Compound & Space group & Theory & Remark & Result \\
\hline
SrZrBi2O8 & C2/m & DFT (r2SCAN) & doubtful & average high-frequency dielectric constant 5.440; mean long-wavelength refractive index 2.332 \\
Cd2 Cl1 I5 Mn1 & Cm & rVV10 & - & mean atomic volume 34 Å^3/atom \\